Calculated properties

With DFT (PBE), we obtain for hexagonal NiNb3S6 [P6322, hexagonal] a formation energy of -1.03 eV per atom.
Calculations on T′-phase La2CuO4 with r2SCAN meta-GGA yield a formation energy of -2.87 eV per atom.
Calculations on tetragonal V4Al [I4/m, tetragonal] with r2SCAN meta-GGA yield a formation energy of -0.21 eV per atom.
With r2SCAN meta-GGA, we obtain for orthorhombic KRe4As2 [Cmmm, orthorhombic] a formation energy of -0.12 eV per atom.
With r2SCAN+rVV10, we obtain for monoclinic ordered Rb0.5K1.5PtTe2 [Cm, monoclinic] a formation energy of -0.92 eV per atom.
Calculations on rhombohedral MgHfN2 [R-3m, rhombohedral] with r2SCAN meta-GGA yield a formation energy of -1.69 eV per atom.
With r2SCAN meta-GGA, we obtain for monoclinic LiYW2O8 [P2, monoclinic] a formation energy of -2.73 eV per atom.
With r2SCAN meta-GGA, we obtain for orthorhombic Rb2Au2Ga [Cmcm, orthorhombic] a formation energy of -0.20 eV per atom.
Calculations on PClF2 [P21/c] with r2SCAN+D4 yield a formation energy of -1.93 eV per atom.
Calculations on rhombohedral WFe4NiAl4 [R-3m, rhombohedral] with r2SCAN meta-GGA yield a formation energy of -0.25 eV per atom.
With r2SCAN+U, we obtain for monoclinic Be3MnO4 [P21, monoclinic] a formation energy of -2.68 eV per atom.
Calculations on orthorhombic GdFe4Ga2Al6 [Immm, orthorhombic] with r2SCAN meta-GGA yield a formation energy of -0.34 eV per atom.
With r2SCAN meta-GGA, we obtain for monoclinic CsCuF3 [C2/c, monoclinic] a formation energy of -2.33 eV per atom.
With HSEsol, we obtain for monoclinic Rb2SiOS2 [C2/m, monoclinic] a formation energy of -1.68 eV per atom.
With DFT (PBE), we obtain for rhombohedral Li5AlSi [R3m, rhombohedral] a formation energy of -0.22 eV per atom.
With r2SCAN meta-GGA, we obtain for alpha-NaFeO2-type SrHfN2 a formation energy of -1.60 eV per atom.
Calculations on tetragonal V4Zn5 [I4/mmm, tetragonal] with r2SCAN meta-GGA yield a formation energy of -0.08 eV per atom.
With r2SCAN meta-GGA, we obtain for hexagonal ScIrAs [P-62m, hexagonal] a formation energy of -1.07 eV per atom.
With DFT (PBE), we obtain for ilmenite-type CuVO3 [R-3] a formation energy of -1.70 eV per atom.
Calculations on orthorhombic NaAgTe [Pnma, orthorhombic] with DFT (PBE) yield a formation energy of -0.55 eV per atom.
With r2SCAN meta-GGA, we obtain for tetragonal Li2CaOs2O7 [I4/mmm, tetragonal] a formation energy of -1.78 eV per atom.
With r2SCAN meta-GGA, we obtain for CuTaS2 [P63/mmc] a formation energy of -0.80 eV per atom.
With r2SCAN meta-GGA, we obtain for monoclinic Rb2KIrO6 [C2/m, monoclinic] (ISPIN = 1) a formation energy of -1.11 eV per atom.
Calculations on orthorhombic ordered K0.5Na0.5NiF3 [Cmcm, orthorhombic] with r2SCAN meta-GGA yield a formation energy of -2.59 eV per atom.